Computed values

crystal; case; theory; remark; result
the reaction CH2CHC(CCH)CHC* → CHCHC(CCH)CHC* + H* on Ru(10-15); -; optB88-vdW//rev-vdW-DF2; the same calculation in rev-vdW-DF2 missed its lab check; reaction barrier measured from the adsorbed reactant 0.60 eV
the reaction hfac* → CF2C(O)CHC(CF3)O* + F* on Cu(111); hfac: hexafluoroacetylacetonate; RPBE//rev-vdW-DF2; -; reaction barrier measured from the adsorbed reactant 1.33 eV
the reaction PH3* → PH2* + H* on Si-terminated CoSi2(111); -; optB88-vdW//rev-vdW-DF2; the same calculation in rev-vdW-DF2 missed its lab check; "reaction barrier measured from the adsorbed reactant 0.94 eV; transition-state energy relative to the gas-phase reactant -0.22 eV"
elementary step CH2OH* + * → CH2* + OH* on Si-terminated TiSi2(111) in the C54 phase; -; r2SCAN+rVV10//rev-vdW-DF2; the same calculation in rev-vdW-DF2 missed its lab check; reaction barrier measured from the adsorbed reactant 0.78 eV
reaction Co(Cp)* → Co(cyclo[CCHCHCHCH])* + H* on Al/Co-terminated CoAl(110); -; r2SCAN+rVV10//rev-vdW-DF2; "the same calculation in rev-vdW-DF2 missed its lab check; the energy of spin polarization is rev-vdW-DF2's; the slab's lower magnetic state isn't used"; reaction barrier measured from the adsorbed reactant 1.01 eV
reaction RhCp(CO)2* → Rh(cyclo[CCHCHCHCH])(CO)2* + H* on Rh(111) precovered with 5.7 NH per nm²; 1.57 nm² cell; RPBE//rev-vdW-DF2; -; "reaction barrier measured from the adsorbed reactant 1.65 eV; transition-state energy relative to the gas-phase reactant 1.18 eV; ΔEa,app (covered − clean), with gas-phase reference states 1.42 eV"
cyclo[CH(SiCl2)CHCHCHCH]* → cyclo[CH(SiCl)CHCHCHCH]* + Cl* on the Si-terminated (111) surface of NiSi2; -; rev-vdW-DF2; this method missed its lab check; reaction barrier measured from the adsorbed reactant 0.89 eV
reaction Ni(CH2CHCH2)(Cp)* → Ni(cyclo[CCHCHCHCH])(CH2CHCH2)* + H* on Al/Ni-terminated NiAl(110) precovered with 2.1 CH2CHCH2 per nm²; 0.94 nm² cell; r2SCAN+rVV10//rev-vdW-DF2; the same calculation in rev-vdW-DF2 missed its lab check on clean surfaces' barriers; "reaction barrier measured from the adsorbed reactant 1.21 eV; transition-state energy relative to the gas-phase reactant 0.42 eV; ΔEa,app (covered − clean), with gas-phase reference states 0.40 eV"
SiCl2I* → SiClI* + Cl* on Si-terminated TiSi(210) (b < c < a); -; RPBE//rev-vdW-DF2; -; reaction barrier measured from the adsorbed reactant 0.13 eV
MoO(OH)Cl2* dissociation to MoOCl2* + OH* on β-Mo2N(001) (Mo/N termination); -; RPBE//rev-vdW-DF2; -; reaction barrier measured from the adsorbed reactant 1.09 eV
surface decomposition of AlFI3* to AlI3* + F* on the Al termination of Al3Ti(110); -; RPBE//rev-vdW-DF2; "the path may rise further; only an estimate, as no saddle converged; further bonds break past the saddle"; reaction barrier measured from the adsorbed reactant 1.03 eV
SiF3I* dissociation to SiF3* and I* on NiSi(010) with mixed Ni/Si termination (indexed with b < a < c); -; r2SCAN+rVV10//rev-vdW-DF2; the same calculation in rev-vdW-DF2 missed its lab check; "reaction barrier measured from the adsorbed reactant 0.28 eV; transition-state energy relative to the gas-phase reactant -0.18 eV"
SiBr4* → SiBr3* + Br* on Si-terminated HfSi(210) (b < c < a); -; RPBE//rev-vdW-DF2; the reactant is unbound in this method, so this means little; reaction barrier measured from the adsorbed reactant 0.23 eV
the reaction SiClCH3* → CH3* + SiCl* on Si-terminated TaSi2(10-12); -; optB88-vdW//rev-vdW-DF2; "the same calculation in rev-vdW-DF2 missed its lab check; a lower path, on which other bonds change too, may exist"; reaction barrier measured from the adsorbed reactant 1.35 eV
dissociation of adsorbed SiFN(CH3)2 into SiN(CH3)2* and F* on Si-terminated t-MoSi2(112) (tetragonal); -; RPBE//rev-vdW-DF2; the surface itself rearranges; reaction barrier measured from the adsorbed reactant 0.78 eV
the reaction CH3CH2OH* → CH3CHOH* + H* on Mo(110) precovered with 1.8 CH2CHCHCH2 per nm²; 1.12 nm² cell; optB88-vdW//rev-vdW-DF2; the same calculation in rev-vdW-DF2 missed its lab check on clean surfaces' barriers; "reaction barrier measured from the adsorbed reactant 0.76 eV; ETS − E(separately adsorbed products) 1.11 eV; ΔEa,app (covered − clean), with gas-phase reference states 0.08 eV"
reaction Al(CH3)2Cl* → Al(CH3)2* + Cl* on Al-terminated θ-CuAl2(001) precovered with 2.2 acac per nm²; 1.83 nm² cell, acac: acetylacetonate; rev-vdW-DF2; "this method missed its lab check on clean surfaces' barriers; the surface itself rearranges; the layer has a lower arrangement that the search missed; the saddle has no imaginary mode on a rigid slab"; reaction barrier measured from the adsorbed reactant 0.78 eV
reaction Al(CH3CH(CH2)CH3)3Cl* → Al(CH3CH(CH2)CH3)2Cl* + CH3CH(CH2)CH3* on Al-terminated γ-TiAl(110); -; RPBE//rev-vdW-DF2; only an estimate, as no saddle converged; reaction barrier measured from the adsorbed reactant 0.37 eV
reaction star-C4* → CCC* + C* on Si-terminated PtSi(011) (axes b < a < c); star-C4: three bare carbon atoms around a fourth; optB88-vdW//rev-vdW-DF2; "the same calculation in rev-vdW-DF2 missed its lab check; the surface itself rearranges"; reaction barrier measured from the adsorbed reactant 0.61 eV
dissociation of adsorbed CHNH into adsorbed CNH and an adsorbed H atom on Si-terminated MnP-type RhSi(011) (axes b < a < c); -; r2SCAN+rVV10//rev-vdW-DF2; the same calculation in rev-vdW-DF2 missed its lab check; reaction barrier measured from the adsorbed reactant 1.36 eV
the reaction Ti(CH3CH(CH3)O)2(NH)* → Ti(CH3CH(CH3)O)2* + NH* on N/Ti-terminated TiN(100); -; r2SCAN+rVV10//rev-vdW-DF2; the same calculation in rev-vdW-DF2 missed its lab check; reaction barrier measured from the adsorbed reactant 2.37 eV
the reaction CH3OH* → CH3* + OH* on W(110); -; r2SCAN+rVV10//rev-vdW-DF2; "the same calculation in rev-vdW-DF2 missed its lab check; a structure isn't fully relaxed"; "reaction barrier measured from the adsorbed reactant 0.99 eV; transition-state energy relative to the gas-phase reactant -0.06 eV"
decomposition of adsorbed SiClCH3 to adsorbed CH3 and adsorbed SiCl on the Ir(111) surface; -; RPBE//rev-vdW-DF2; -; reaction barrier measured from the adsorbed reactant 0.65 eV
bond scission of adsorbed AlH2(CH3) that gives AlH2* and CH3* on the Al-terminated (110) surface of Al3Ta; -; optB88-vdW//rev-vdW-DF2; the same calculation in rev-vdW-DF2 missed its lab check; "reaction barrier measured from the adsorbed reactant 0.95 eV; transition-state energy relative to the gas-phase reactant -1.19 eV"